DFT results

Q: What does transition-state theory on optB88-vdW//r²SCAN+rVV10 give for the reaction [CHO2]* + Mo(CO)6 → [CHO2]Mo(CO)5* + CO at a full inhibitor layer of HCOOH (bound by HCOOH + OH* → CHO2* + H2O; 4.5 per nm²), less one molecule per cell, on amorphous Al2O3 with 7.2 OH/nm² (1.11 nm² cell, gas at 10 Pa) (remark: not checked against measurements; an unconfirmed saddle; one patch of a glass that a learned potential made; the slab has a lower form; with estimated vibrations)?
A: The Arrhenius activation energy for reaction from the adsorbed state (250 °C) is 1.33 eV, the log10[k(250 °C)/s⁻¹] for the adsorbed precursor state reacting is -0.5, the log10 of the reverse rate constant in s⁻¹ at 250 °C is 7.7 and the log10 of the reaction probability at 250 °C is -10.2.

Q: What does r2SCAN give for the Σ27 (115)[1-10] symmetric tilt grain boundary in fluorite NiSi2 (remark: not checked against measurements)?
A: The work of separation is 2.50 J/m2.

Task: estimate the PBE0-D3(BJ)//ωB97X-D3(BJ) result for gas-phase formation of a rearranged SiH3O⁺ ion via e⁻ + AlCl(OSiH3) → AlCl + SiH3O⁺ + 2e⁻ (remark: not checked against measurements).
Answer: minimum energy thermochemically required for the reaction at 0 K 9.93 eV

Q: What does scalar-relativistic ωB97M-V give for a pair of neutral Si and Zr atoms in vacuum (lowest electronic state found, relative to the separate atoms) (remark: not checked against measurements)?
A: The energy relative to the separated atoms at R = 0.5 Å is 1111.1 eV, the energy relative to the separated atoms at R = 0.6 Å is 622.9 eV, the energy relative to the separated atoms at R = 0.7 Å is 380.9 eV, the energy relative to the separated atoms at R = 0.8 Å is 248.9 eV, the energy relative to the separated atoms at R = 0.9 Å is 167.2 eV and the energy relative to the separated atoms at R = 1 Å is 109.9 eV.

Task: estimate the PBEsol on HSE06 geometries result for an O vacancy (charge +1; spin moment 1 μB; 1.7 Å into the amorphous ZrO2 from the interface; nearest its centre are O at 1.4 Å, Al at 1.6 Å and O at 1.7 Å) in a stack of bilayer of a-ZrO2 on top of a-Al2O3 (remark: atoms' shifts narrowly missed their lab check; one small model of the interface; includes a wider rearrangement of the stack; the carrier is trapped on other atoms nearby).
Answer: change in Zr 3d binding energy on introducing the defect (initial-state model, single atom, lower in value of 2 kinds of site 3.5 Å from the defect centre) -0.27 eV, defect-induced initial-state Zr 3d binding-energy shift for one atom 3.5 Å from the defect center (higher-valued of 2 site types at that distance) 0.88 eV, O 1s ΔBE due to the defect (initial state, single atom, r = 3.6 Å from the defect centre) 0.35 eV, O 1s ΔBE due to the defect (initial state, single atom, r = 3.7 Å from the defect centre) 0.16 eV and Al 2p ΔBE due to the defect (initial state, single atom, r = 3.7 Å from the defect centre) 0.03 eV

Task: estimate the HSE06 on r²SCAN geometries result for GaN (hexagonal, P63mc) with 2.78% Mg occupancy on the Ga site (1.2×10²¹ cm⁻³) (periodic array of neutral dopants, at the undoped r2SCAN lattice, no spin-orbit coupling) (remark: not checked against measurements).
Answer: VBM shift upon doping, with host-core alignment 0.132 eV, retained spectral weight at the valence band maximum (VBM) 94 %, VBM weight on Mg 0.5 %, dopant-induced CB edge shift (host-core reference) 0.095 eV, spectral weight PKm(k) of the conduction band edge state 99 % and percentage contribution of magnesium to the conduction band minimum (CBM) 0.2 %

Q: What does LDA give for rutile TiO2 with 1 Ti replaced by Ga and 1 by P in a supercell of 8 formula units (lowest arrangement found, stress-free, space group P1, the ideal rutile cell's axes a ≤ b, single domain at 0 K and fixed strain) (remark: the same calculation in r2SCAN+rVV10 missed its lab check; functionals give different space groups; the cell is polar, so this may be a frozen ferroelectric's response; undoped rutile TiO2 comes out much too soft)?
A: The lowest principal value of the static dielectric constant κ is 60.7, the intermediate principal static relative permittivity is 68.4 and the highest principal value of the static permittivity tensor is 102.

Task: estimate the r2SCAN result for an O atom (bonded to 3 In; 2.70 Å from the defect) at interstitial H (charge -1; as a hydroxyl; nearest metals Ga at 2.4 Å, Ga at 2.7 Å, In at 2.7 Å, Ga at 2.8 Å and Ga at 3.1 Å) in amorphous phase of In-Ga-Zn-O with 2:1:1 cation stoichiometry (remark: not checked against measurements; a learned potential made the glass; the structure isn't a minimum in HSE06; it may ionize in a larger cell; metals trap two of the electrons, and in HSE06 such forms are almost never as stable as charge +1; without the cell's charged background, about 0.2 eV higher per unit of positive charge; with the core hole its sign may differ).
Answer: initial-state ΔBE(O 1s) vs. the O mean in the defect-free film -0.47 eV and initial-state O 1s core-level binding energy shift relative to the same atom in the defect-free structure -0.16 eV

Q: What does r2SCAN give for Al on Ga's site next to a vacancy of O in InGaZnO4 in P2/m (with its cations ordered, on the O site with 2 Ga + 2 Zn neighbours at a mean 1.99 Å, net spin 1 μB at charge +1 and 0 μB at charge 0, in a metastable form at charge +1) (remark: one charge is never the lowest (negative U); the pair isn't bound at some charges; such values missed their lab check)?
A: The Franck–Condon energy EFC in final charge state +1, from the ground-state geometry of initial charge state 0 is 1.11 eV, the S (q = +1, from the q = 0 geometry) is 55, the effective mode energy in charge state +1, one-dimensional +1/0 configuration coordinate is 17 meV, the Franck–Condon energy EFC in final charge state 0, from the ground-state geometry of initial charge state +1 is 0.95 eV, the S (q = 0, from the q = +1 geometry) is 39 and the effective mode energy in charge state 0, one-dimensional +1/0 configuration coordinate is 20 meV.

Q: What does TASK on r²SCAN+rVV10 geometries give for an MFM capacitor at 0 V (ferroelectric: tetragonal P4mm PbTiO3 (001), both electrodes: Pt (001)) (17 cation planes thick, ending in PbO, at -1% biaxial strain, fcc Pt strained to fit the film, abrupt single-domain model) (remark: not checked against measurements)?
A: The normal component of the electric field within the film (negative if directed against the polarisation) is -1.6 MV/cm.

Task: estimate the r²SCAN+rVV10 result for SiH3(NMe2) adsorbed on Ru(0001), with a full layer of H in fcc hollows (coverage 0.99 per nm², intact).
Answer: shortest Si(adsorbate)-Ru(surface) bond length 2.37 angstrom, shortest H(adsorbate)-Ru(surface) bond length 1.66 angstrom, maximum change in Si–H bond length upon adsorption 0.245 angstrom, maximum change in Si–N bond length upon adsorption 0.045 angstrom and maximum change in C–N bond length upon adsorption 0.014 angstrom

Task: estimate the PBEsol result for polar orthorhombic Hf0.5Zr0.5O2 whose cation sites are 12.5% La and 6.25% Si, with 3.12% of the O sites vacant to compensate (stress-free, one quasi-random Hf13Zr13La4Si2O62 cell) (remark: not checked against measurements).
Answer: direction-averaged optical permittivity 5.05

Task: estimate the r²SCAN+rVV10//rev-vdW-DF2 result for the reaction SiCl2I2* → SiCl2I* + I* on Si-terminated NbSi2(10-12) (remark: the same calculation in rev-vdW-DF2 missed its lab check; the saddle is mainly another motion than the bond's breaking).
Answer: energy barrier for the surface reaction from the adsorbed initial state 0.21 eV and Ea,app (from the gas-phase reactant) -0.47 eV

Task: estimate the r2SCAN result for rock salt-type AlN:Mg,Hf (4.17% Mg, 4.17% Hf, relative to all cations) (stress-free, one quasi-random Al44Mg2Hf2N48 cell) (remark: the same calculation in r2SCAN+rVV10 missed its lab check).
Answer: energy relative to the wurtzite phase 308.7 meV per formula unit

Q: What does r²SCAN on rescaled PBEsol geometries give for a substrate-free layer, 0.49 nm thick, parallel to the (11-20) plane of Co in P6_3/mmc (4 atomic layers) (remark: this method missed its lab check on elements' work functions)?
A: The workfunction ϕ is 4.61 eV.

Task: estimate the transition-state theory on optB88-vdW//r²SCAN+rVV10 result for (cyclopentadienyl)tris(dimethylamido)hafnium adsorbed on a full inhibitor layer of CF3COOH (bound by CF3COOH + NH2* → C2O2F3* + NH3; 3.4 per nm²) on a-Si3N4 slab terminated by NH2 (4.3 nm⁻²) and NH (4.3 nm⁻²) (1.16 nm² cell, gas at 10 Pa) (remark: not checked against measurements; one patch of a glass that a learned potential made; the slab has a lower form; with estimated vibrations).
Answer: common logarithm of the fraction of sites occupied by the intact molecule at equilibrium at 250 °C, disregarding reactions -6.0

Q: What does PBEsol ΔSCF on HSE06 geometries give for an O atom (bonded to 1 Si at 1.65 Å and 2 Hf at 2.09 to 2.12 Å; 2.4 Å from the defect's centre; 0.2 Å into the monoclinic HfO2 from the interface) at an O vacancy (charge 0; 2.6 Å into the monoclinic HfO2 from the interface) in a stack of monoclinic HfO2(001) film on an amorphous SiO2 substrate (remark: atoms' shifts narrowly missed their lab check; one small model of the interface)?
A: The shift in the oxygen 1s binding energy from its average in the interior of the monoclinic HfO2 in the structure without the defect is 0.50 eV, the O 1s binding energy shift due to initial-state effects, taking as reference the mean line inside the defect-free monoclinic HfO2 layer is -0.02 eV and the final-state component of the O 1s CLS vs. the mean line in the interior of pristine m-HfO2 is 0.52 eV.

Q: What does HSE06 on r²SCAN+rVV10 geometries give for the antipolar Pbca polymorph of Hf0.5Zr0.5O2 co-substituted with gadolinium (3.12% of metal sites) and scandium (3.12% of metal sites) and compensated by oxygen vacancies (1.56% of oxygen sites) (stress-free, one quasi-random Hf15Zr15GdScO63 cell) (remark: not checked against measurements; 4f levels left out)?
A: The calculated bandgap (counting any defect levels) is 5.0 eV.

Q: What does r²SCAN on r²SCAN+rVV10 geometries give for a C atom (in CF2; bonded to 2 F, and to 2 Si of the surface) of reacted CF3 (split into CF2 (on Si) and F (on Si)) on clean (010)-oriented NiSi surface (Pnma convention, b shorter than a and c) (coverage 0.89 per nm²) (remark: the thin slab distorts; the surface is metastable, as it has a lower form; other products may be lower)?
A: The C Bader charge (ground state) is 0.09 e, the final-state Bader charge of C, including the core-hole charge is -0.21 e and the gain in QTAIM electron population of the adsorbate due to the core hole (exaggerates the charge transfer) is 0.68.

Q: What does r2SCAN give for an extra Na atom in amorphous Nb2O5 (charge +1, mean over cells' lowest sites) (remark: this method missed its lab check; a learned potential made the glass)?
A: The nearest-neighbour distance from Na is 2.26 angstrom.

Task: estimate the PBEsol at r²SCAN's lattice result for a pair made of interstitial hydrogen and interstitial hydrogen in wurtzite GaN in P6_3mc (charge 0, C3v symmetry, local vibrational mode: the 3rd highest of 3, mainly a rattling of the whole H2 molecule).
Answer: harmonic wavenumber 869 cm-1

Q: What does RPBE on r²SCAN+rVV10 geometries give for a shorted capacitor of wurtzite GaN (0001) between Al(111) electrodes (8 cation planes thick, fcc Al strained to fit the film, single domain) (remark: the same calculation in HSE06 missed its lab check; an electrode reconstructed; an interface reacted; sensitive to the k-mesh; in GaN, electron barriers came out too high and hole barriers too low)?
A: The electron barrier height for polarization directed away from the interface is 0.46 eV, the electron Schottky barrier height with polarization pointing toward the interface is 0.62 eV, the hole barrier height for polarization directed away from the interface is 1.56 eV and the p-type SBH (polarization into the interface) is 1.40 eV.

Q: What does PBEsol ΔSCF on r²SCAN+rVV10 geometries give for a surface Mg atom (bonded to 4 O, and to 2 F of the adsorbate; 0.2 Å above the adsorbate-free surface's top heavy atom) beside reacted F2 (split into 2 × F (on Mg)) on bare MgO(100) (coverage 0.71 per nm²) (remark: its lab check passed, but had no case like this; its calibration, in a metal, may not carry over; other products may be lower)?
A: The Mg 2p3/2 core-electron binding energy (CEBE) from the adsorbate-free substrate's vacuum level on a scale anchored to one measured line is 53.98 eV.

Task: estimate the rev-vdW-DF2 result for a coherent epitaxial Re film on Ag(111) (remark: the same calculation in r2SCAN+rVV10 missed its lab check on wetting).
Answer: energy per atom to add ML 1, referenced to strain-free bulk metal (negative if wetting) 2.23 eV, ΔE per atom for adding monolayer 2 from unstrained bulk metal -0.72 eV, ΔE per atom for adding monolayer 3 from unstrained bulk metal 0.48 eV, γ(1 ML/substrate) − γ(bare substrate), with μ_metal = E_bulk 4.88 J/m2, −E_ads per atom for the first monolayer, relative to free atoms (positive = bound) 5.86 eV and energy cost per atom of placing the first monolayer in the second layer, with the substrate's top layer above it -0.46 eV